{"formula": "Mn2VAl", "sg": "Fm-3m", "xc": "r²SCAN", "bulk modulus B_0 [GPa]": 107}
{"formula": "PbBiAuO2 (lead bismuth gold oxide)", "sg": "Cmcm", "xc": "r2SCAN+rVV10", "bulk modulus B_0 [GPa]": 61}
{"formula": "Ni2TeSe3", "sg": "P21", "case": "spin-paired calculation", "xc": "r²SCAN", "bulk modulus B_0 [GPa]": 87}
{"formula": "Pd-Pt-Cu compound PdPtCu", "sg": "I4mm", "xc": "r²SCAN", "bulk modulus B_0 [GPa]": 205}
{"formula": "TaCoAs (tantalum cobalt arsenide)", "sg": "Pnma", "xc": "r²SCAN", "bulk modulus B_0 [GPa]": 227}
{"formula": "beta-Sr2GeN2", "xc": "r2SCAN+rVV10", "bulk modulus B_0 [GPa]": 71}
{"formula": "Gd2Rh2Pd2P3 (gadolinium rhodium palladium phosphide)", "sg": "I-4m2", "xc": "r²SCAN", "bulk modulus B_0 [GPa]": 149}
{"formula": "V2SiB2", "sg": "P63/mmc", "xc": "r²SCAN", "bulk modulus B_0 [GPa]": 205}